First-principles data

| crystal | symmetry | system | functional | remark | result |
|---|---|---|---|---|---|
| the gas-phase dissociative ionization e⁻ + BMe2(NSi2H6) → BMe2⁺ + NSi2H6 + 2 e⁻ | - | - | CCSD(T)//ωB97X-D3(BJ) | not checked against measurements | thermodynamic threshold (T = 0 K) 11.90 eV |
| NH3 adsorbed on bare amorphous Al2O3 | - | coverage 0.90 per nm², intact | ωB97M-V//r2SCAN+rVV10 | not checked against measurements; one small patch, and a learned potential made the glass | adsorption energy E_ads (negative = exothermic) -1.55 eV |
| cleavage of hydrogen from surface-bound CH2OH, with HCHO and H both staying adsorbed, on Al3Ta(110) terminated by aluminum | - | - | harmonic transition-state theory on RPBE//rev-vdW-DF2 | a lower minimum than the products' lies just after the saddle | log10 k_b (s⁻¹ per site, unit coverages) at 300 °C 10.0 |
| gas-phase reaction WO2(OiPr)2 → WO2(OiPr) + OiPr | - | - | a collision-limit estimate on PBE0-D3(BJ) | not checked against measurements | log10 of the upper-bound first-order rate constant (s⁻¹) in the high-pressure limit at 200 °C -28.4; log10 of the upper-bound first-order rate constant (s⁻¹) in the high-pressure limit at 300 °C -19.8; log10 of the upper-bound first-order rate constant (s⁻¹) in the high-pressure limit at 400 °C -13.8 |
| alpha-quartz SiO2 | P3221 | As on Si's site next to a vacancy of O, net spin 0 μB at charge +1 and 1 μB at charge 0, in a metastable form at charge 0 | HISS | other motions may carry the capture; one vibration describes it poorly; from an extrapolated curve; such barriers missed their lab check, and real ones can be far lower | Marcus barrier for hole capture in charge state 0 0.37 eV |
| Al adatom on Al-terminated L12 Al3Lu(110) | - | bulk-terminated, minimum-surface-energy termination | DFT (r2SCAN) | not checked against measurements; this ideal face wouldn't be stable in equilibrium | effective formation energy at 300 °C relative to the stoichiometric bulk crystal 0.10 eV |
| bare Cu(111) | - | reaction Hf(MeCp)2Me(OMe) → Hf(MeCp)2(OMe)* + Me* (Hf(MeCp)2Me(OMe) = methoxo(methyl)bis(methylcyclopentadienyl)hafnium) at a full inhibitor layer of acetic acid (bound by AcOH → C2H3O2* + ½ H2; 6.7 per nm²), less one molecule per cell,, 1.48 nm² cell, gas at 10 Pa | transition-state theory on rev-vdW-DF2//r2SCAN+rVV10 | not checked against measurements; a product has no bond to the surface, and might desorb; an unconfirmed saddle; the inhibitors move aside, over an unknown barrier; the product can fall back, so it assumes a further step that takes 1 s; with estimated vibrations | lg(r_net / s⁻¹) per site, competing pathways excluded, T = 150 °C -23.4; lg(r_net / s⁻¹) per site, competing pathways excluded, T = 250 °C -21.9; lg(r_net / s⁻¹) per site, competing pathways excluded, T = 350 °C -20.8 |
| amorphous In-Ga-Zn-O (In:Ga:Zn = 2:1:3) | - | O atom (bonded to 2 In and 2 Zn; 2.93 Å from the defect) at an O vacancy (charge 0; the missing O was bonded to 1 In, 1 Ga and 2 Zn; nearest metals Ga at 1.7 Å, In at 1.9 Å, Zn at 2.0 Å, Zn at 2.6 Å and Ga at 2.8 Å) | DFT (r2SCAN) | not checked against measurements; a learned potential made the glass; it may ionize in a larger cell; with the core hole its sign may differ | initial-state oxygen 1s core-electron binding energy minus its mean value in the film without defects -0.19 eV; initial-state O 1s core-level binding energy shift relative to the same atom in the defect-free structure -0.15 eV |
| the reaction Mo(PhEt)* → Mo* + PhEt* on Mo(110) precovered with 8.0 O per nm² | - | 1.12 nm² cell, PhEt: ethylbenzene | harmonic transition-state theory on r2SCAN+rVV10//rev-vdW-DF2 | the same calculation in rev-vdW-DF2 missed its lab check on clean surfaces' barriers; the layer rearranges into a higher form than its reference, and a lower one may exist; only an estimate, as no saddle converged | log10 k_b (s⁻¹ per site, unit coverages) at 300 °C -2.4 |
| Al(CH2CHCH2)Cl* → AlCl* + CH2CHCH2* on Al/Rh-terminated RhAl(110) | - | - | r2SCAN+rVV10//rev-vdW-DF2 | this method puts whole depositions too far uphill | surface reaction energy ΔE, each adsorbate in its own cell -0.41 eV |
| the aqueous cleavage of the Si-Si bond of SiH(OSiH3)2-SiH3 (a cluster model of silicon's native oxide) by F⁻ | - | 3 further explicit waters, etchant at 1 mol/L, associative path | PBE0-D3(BJ)/SMD//B3LYP-D4 | this method missed its lab check; the change with temperature is unreliable; B3LYP-D4 and ωB97M-V disagree, so the saddle may be misplaced | log10 of the Eyring rate constant per bond (s⁻¹) at 80 °C and 1 M etchant 2.0 |
| cobalt disilicide (CoSi2) | No. 225 | Mg(Si) | optB86b-vdW on r2SCAN geometries | not checked against measurements | solution energy of Mg relative to bulk Mg and bulk Si 1.30 eV |
| freestanding (001)-oriented monoclinic ZrO2 (P21/c) thin film with a thickness of 4 cation layers | - | exchange of one O for 2 F on both faces, 2 per face per 27 Å² cell | LDA on r2SCAN+rVV10 geometries | not checked against measurements | surface energy per unit area (mean of both faces, relative to the crystal and free HF and H2O at 0 K) -1.0 J/m²; formation energy relative to bulk monoclinic P21/c and gas-phase HF and H2O at 0 K -435.7 meV per cation; oxygen-to-fluorine substitution energy of the bare film per O replaced by 2 F (reactant HF, byproduct H2O, negative if favorable) -2.391 eV; magnitude of the vacuum-level offset between the two faces 0.01 eV |
| Co_6 cluster on monolayer WS2 | - | lowest-energy isomer identified, without surface reaction | rev-vdW-DF2 | the same calculation in r2SCAN+rVV10 missed its lab check; rests on an intact structure that is metastable against reacting with the surface | average adatom–adatom binding energy per atom of the cluster, isolated-adatom reference (positive = attractive) 0.78 eV; ΔE for detaching one adatom to infinite separation on the surface 1.46 eV; energy per atom relative to the bulk metal 1.89 eV; binding energy per atom relative to free atoms (positive = bound) 3.28 eV; energy to split into supported clusters of 4 and 2 atoms 1.60 eV; energy to split into supported clusters of 3 and 3 atoms 1.72 eV |
| H/Si(110) at a coverage of one H on every top-layer Si atom | - | etch step (*Si)(*SiH)2SiH + CF3(g) → (*Si)(*SiH)2Si• + CHF3(g) (CF3• taking H), 1.25 nm² supercell | rev-vdW-DF2//r2SCAN+rVV10 | not checked against measurements | E_ads of the reactant (negative if bound) -0.17 eV; overall reaction energy (isolated reactants to isolated products) -1.21 eV; final-state energy relative to the separated reactants (products still adsorbed) -1.37 eV; desorption energy of the gas-phase product 0.16 eV |
| amorphous Ga-Zn oxide (Ga:Zn = 2:1) | - | O atom (neighbours Zn at 1.95 Å (which has 4 O), Zn at 1.98 Å (4 O), Zn at 2.09 Å (3 O), Zn at 2.09 Å (5 O); 2.67 Å from the defect) at interstitial H (charge -1; as H on metal; nearest metals Zn at 1.7 Å, Zn at 1.8 Å, Zn at 1.9 Å, Ga at 3.1 Å and Ga at 3.5 Å) | HSE06 ΔSCF on r2SCAN geometries | not checked against measurements; a learned potential made the glass; usually not the lowest form at this charge; includes a lasting rearrangement of the glass; without the cell's charged background, about 0.2 eV higher per unit of positive charge | O 1s core-level binding energy shift relative to the O average in the defect-free film -1.13 eV |